Y6Mg5Zn in Cmmm by DFT (r2SCAN) => interband part of Im ε(ω) at a photon energy of 3 eV 11, interband part of Im ε(ω) at a photon energy of 5 eV 5.4
AuBaPt2 in No. 166 by DFT (r2SCAN) => interband part of Im ε(ω) at a photon energy of 0.5 eV 14, interband part of Im ε(ω) at a photon energy of 0.75 eV 6.5, interband part of Im ε(ω) at a photon energy of 1 eV 4.1, interband part of Im ε(ω) at a photon energy of 1.25 eV 4.2, interband part of Im ε(ω) at a photon energy of 1.5 eV 5.0, interband part of Im ε(ω) at a photon energy of 2 eV 5.8
TiNbV in P4/nmm by DFT (r2SCAN) => interband part of Im ε(ω) at a photon energy of 0.5 eV 108, interband part of Im ε(ω) at a photon energy of 0.75 eV 70, interband part of Im ε(ω) at a photon energy of 1 eV 52, interband part of Im ε(ω) at a photon energy of 1.25 eV 43, interband part of Im ε(ω) at a photon energy of 1.5 eV 30, interband part of Im ε(ω) at a photon energy of 2 eV 22
In2Pd3Zr in No. 123 by DFT (r2SCAN) => interband part of Im ε(ω) at a photon energy of 3 eV 11, interband part of Im ε(ω) at a photon energy of 5 eV 12
Cu2SrZn in No. 59 by DFT (r2SCAN) => interband part of Im ε(ω) at a photon energy of 3 eV 4.4, interband part of Im ε(ω) at a photon energy of 5 eV 4.4
B4Ir4Sr in No. 86 by DFT (r2SCAN) => interband part of Im ε(ω) at a photon energy of 3 eV 15, interband part of Im ε(ω) at a photon energy of 5 eV 8.8
Ge2PdPt2Sr in No. 164 by DFT (r2SCAN) => interband part of Im ε(ω) at a photon energy of 0.5 eV 56, interband part of Im ε(ω) at a photon energy of 0.75 eV 21, interband part of Im ε(ω) at a photon energy of 1 eV 14, interband part of Im ε(ω) at a photon energy of 1.25 eV 12, interband part of Im ε(ω) at a photon energy of 1.5 eV 8.7, interband part of Im ε(ω) at a photon energy of 2 eV 7.8
cubic CuO4Rh2 by r2SCAN+U => interband part of Im ε(ω) at a photon energy of 3 eV 7.4, interband part of Im ε(ω) at a photon energy of 5 eV 2.9
Ag4Au3Ga2 in C2/m by DFT (r2SCAN) => interband part of Im ε(ω) at a photon energy of 3 eV 5.6, interband part of Im ε(ω) at a photon energy of 5 eV 4.5
Sr2Rh5InB2 in P4/mbm by DFT (r2SCAN) => interband part of Im ε(ω) at a photon energy of 0.5 eV 78, interband part of Im ε(ω) at a photon energy of 0.75 eV 28, interband part of Im ε(ω) at a photon energy of 1 eV 18, interband part of Im ε(ω) at a photon energy of 1.25 eV 15, interband part of Im ε(ω) at a photon energy of 1.5 eV 16, interband part of Im ε(ω) at a photon energy of 2 eV 14
Sc4Ni2AlGe4 in C2/m by DFT (r2SCAN) => interband part of Im ε(ω) at a photon energy of 0.5 eV 40, interband part of Im ε(ω) at a photon energy of 0.75 eV 26, interband part of Im ε(ω) at a photon energy of 1 eV 26, interband part of Im ε(ω) at a photon energy of 1.25 eV 27, interband part of Im ε(ω) at a photon energy of 1.5 eV 23, interband part of Im ε(ω) at a photon energy of 2 eV 19
ThGeN in P21/m by DFT (r2SCAN) => interband part of Im ε(ω) at a photon energy of 0.5 eV 1.1, interband part of Im ε(ω) at a photon energy of 0.75 eV 2.1, interband part of Im ε(ω) at a photon energy of 1 eV 1.9, interband part of Im ε(ω) at a photon energy of 1.25 eV 1.4, interband part of Im ε(ω) at a photon energy of 1.5 eV 1.8, interband part of Im ε(ω) at a photon energy of 2 eV 4.1
ScCu4Zn2 in I4/mmm by DFT (r2SCAN) => interband part of Im ε(ω) at a photon energy of 3 eV 13, interband part of Im ε(ω) at a photon energy of 5 eV 5.5
ordered Ta0.5Nb0.5Pd3 in No. 25 by DFT (r2SCAN) => interband part of Im ε(ω) at a photon energy of 0.5 eV 38, interband part of Im ε(ω) at a photon energy of 0.75 eV 25, interband part of Im ε(ω) at a photon energy of 1 eV 23, interband part of Im ε(ω) at a photon energy of 1.25 eV 24, interband part of Im ε(ω) at a photon energy of 1.5 eV 24, interband part of Im ε(ω) at a photon energy of 2 eV 30
Mo2TaTi6 in No. 12 by DFT (r2SCAN) => interband part of Im ε(ω) at a photon energy of 0.5 eV 85, interband part of Im ε(ω) at a photon energy of 0.75 eV 57, interband part of Im ε(ω) at a photon energy of 1 eV 43, interband part of Im ε(ω) at a photon energy of 1.25 eV 34, interband part of Im ε(ω) at a photon energy of 1.5 eV 30, interband part of Im ε(ω) at a photon energy of 2 eV 22
ordered ScSe0.2S0.8 in No. 166 by DFT (r2SCAN) => interband part of Im ε(ω) at a photon energy of 3 eV 0.68, interband part of Im ε(ω) at a photon energy of 5 eV 5.1
SrPt3In3 in Pmmn by DFT (r2SCAN) => interband part of Im ε(ω) at a photon energy of 3 eV 7.7, interband part of Im ε(ω) at a photon energy of 5 eV 5.9
B5MgNi12 in No. 71 by DFT (r2SCAN) => interband part of Im ε(ω) at a photon energy of 0.5 eV 113, interband part of Im ε(ω) at a photon energy of 0.75 eV 80, interband part of Im ε(ω) at a photon energy of 1 eV 46, interband part of Im ε(ω) at a photon energy of 1.25 eV 36, interband part of Im ε(ω) at a photon energy of 1.5 eV 30, interband part of Im ε(ω) at a photon energy of 2 eV 20
Au3In3Sb in No. 148 by DFT (r2SCAN) => interband part of Im ε(ω) at a photon energy of 0.5 eV 171, interband part of Im ε(ω) at a photon energy of 0.75 eV 86, interband part of Im ε(ω) at a photon energy of 1 eV 59, interband part of Im ε(ω) at a photon energy of 1.25 eV 41, interband part of Im ε(ω) at a photon energy of 1.5 eV 28, interband part of Im ε(ω) at a photon energy of 2 eV 17
BaGe3Pt5 in No. 63 by DFT (r2SCAN) => interband part of Im ε(ω) at a photon energy of 3 eV 12, interband part of Im ε(ω) at a photon energy of 5 eV 7.4
B4FeIr2Rh2Y2 in No. 69 by DFT (r2SCAN) => interband part of Im ε(ω) at a photon energy of 0.5 eV 20, interband part of Im ε(ω) at a photon energy of 0.75 eV 17, interband part of Im ε(ω) at a photon energy of 1 eV 32, interband part of Im ε(ω) at a photon energy of 1.25 eV 30, interband part of Im ε(ω) at a photon energy of 1.5 eV 28, interband part of Im ε(ω) at a photon energy of 2 eV 25
Rh2ZnGa2 in P4/mbm by DFT (r2SCAN) => interband part of Im ε(ω) at a photon energy of 0.5 eV 54, interband part of Im ε(ω) at a photon energy of 0.75 eV 20, interband part of Im ε(ω) at a photon energy of 1 eV 13, interband part of Im ε(ω) at a photon energy of 1.25 eV 12, interband part of Im ε(ω) at a photon energy of 1.5 eV 11, interband part of Im ε(ω) at a photon energy of 2 eV 14
Al2C2Th3 in No. 139 by DFT (r2SCAN) => interband part of Im ε(ω) at a photon energy of 3 eV 14, interband part of Im ε(ω) at a photon energy of 5 eV 6.7
AuCaIn6 in No. 123 by DFT (r2SCAN) => interband part of Im ε(ω) at a photon energy of 3 eV 12, interband part of Im ε(ω) at a photon energy of 5 eV 2.8
BaLaO6Ti2 in No. 123 by r2SCAN+U => interband part of Im ε(ω) at a photon energy of 0.5 eV 1.2, interband part of Im ε(ω) at a photon energy of 0.75 eV 0.52, interband part of Im ε(ω) at a photon energy of 1 eV 0.31, interband part of Im ε(ω) at a photon energy of 1.25 eV 0.17, interband part of Im ε(ω) at a photon energy of 1.5 eV 0.40, interband part of Im ε(ω) at a photon energy of 2 eV 0.41
Au9Mg2Zn in No. 123 by DFT (r2SCAN) => interband part of Im ε(ω) at a photon energy of 3 eV 9.5, interband part of Im ε(ω) at a photon energy of 5 eV 4.7
Ca3Pd4Si2 in No. 12 by DFT (r2SCAN) => interband part of Im ε(ω) at a photon energy of 3 eV 7.3, interband part of Im ε(ω) at a photon energy of 5 eV 5.3
CuMg3Sn in No. 51 by DFT (r2SCAN) => interband part of Im ε(ω) at a photon energy of 0.5 eV 87, interband part of Im ε(ω) at a photon energy of 0.75 eV 56, interband part of Im ε(ω) at a photon energy of 1 eV 42, interband part of Im ε(ω) at a photon energy of 1.25 eV 28, interband part of Im ε(ω) at a photon energy of 1.5 eV 39, interband part of Im ε(ω) at a photon energy of 2 eV 24
Ca4GaIn2 in No. 166 by DFT (r2SCAN) => interband part of Im ε(ω) at a photon energy of 3 eV 6.2, interband part of Im ε(ω) at a photon energy of 5 eV 4.1
Ba3GaZn in No. 63 by r2SCAN+rVV10 => interband part of Im ε(ω) at a photon energy of 0.5 eV 51, interband part of Im ε(ω) at a photon energy of 0.75 eV 40, interband part of Im ε(ω) at a photon energy of 1 eV 32, interband part of Im ε(ω) at a photon energy of 1.25 eV 22, interband part of Im ε(ω) at a photon energy of 1.5 eV 16, interband part of Im ε(ω) at a photon energy of 2 eV 14
GaZr2Te4 in C2/m by r2SCAN+rVV10 => interband part of Im ε(ω) at a photon energy of 0.5 eV 7.2, interband part of Im ε(ω) at a photon energy of 0.75 eV 4.5, interband part of Im ε(ω) at a photon energy of 1 eV 8.7, interband part of Im ε(ω) at a photon energy of 1.25 eV 14, interband part of Im ε(ω) at a photon energy of 1.5 eV 15, interband part of Im ε(ω) at a photon energy of 2 eV 6.6
Mn5NbTi4 in No. 123 by DFT (r2SCAN) => interband part of Im ε(ω) at a photon energy of 0.5 eV 64, interband part of Im ε(ω) at a photon energy of 0.75 eV 47, interband part of Im ε(ω) at a photon energy of 1 eV 38, interband part of Im ε(ω) at a photon energy of 1.25 eV 28, interband part of Im ε(ω) at a photon energy of 1.5 eV 24, interband part of Im ε(ω) at a photon energy of 2 eV 21